First-principles data

HSE06 on r2SCAN geometries predicts that NaCl (space group Fm-3m) (in shear on (111) along [11-2], other stresses relaxed) (remark: past the first instability in r2SCAN; on a coarse k-mesh that may miss the band edges) has an energy gap Eg at the strain of maximum r2SCAN stress of 5.37 eV.
HSE predicts that H interstitial (H_i) near the interface, o-HfO₂(100) on a-Al₂O₃ (3.5 Å from interface 1 in a-Al₂O₃, bonded to 1 O for q = +1 and to 2 Al for q = -1) (remark: one site in one model; its depth differs with its charge) has a net spin magnetic moment in charge state +1 of 0.00 μ_B, a minimum bond length at the H atom (H–O bond), charge state +1 of 0.970 angstrom and an atomic charge of H in the intrinsic atomic orbital basis, charge state +1 of 0.38 e.
rev-vdW-DF2//r2SCAN+rVV10 predicts that the reaction Sb(CH3)3(g) → Sb(CH3)2* + CH3* (dissociative adsorption; Sb(CH3)2 goes to the Ga atom and CH3 to the As atom) at the two atoms of one dimer (bare Ga and bare As) on clean GaAs(001)-c(4×4)α (the dimer is the middle one of its block, 1.28 nm² cell) (remark: not checked against measurements) has an E_ads of the unreacted molecule (negative = bound) of -0.96 eV and an overall reaction energy, from the separated reactants to the product of -0.94 eV.
r2SCAN+rVV10//rev-vdW-DF2 predicts that the reaction Ru(acac)2(CO)2* → Ru(CH3C(O)CC(CH3)O)(acac)(CO)2* + H* on Al-terminated RuAl(100) precovered with 2.5 CH3 per nm² (1.61 nm² cell, acac: acetylacetonate) (remark: the same calculation in rev-vdW-DF2 missed its lab check on clean surfaces' barriers; the barrier may be far too high, as the path may not begin at the reactant's lowest pose; any barrier to entering the layer is left out) has an apparent activation barrier, referenced to the gas-phase reactant of -2.89 eV.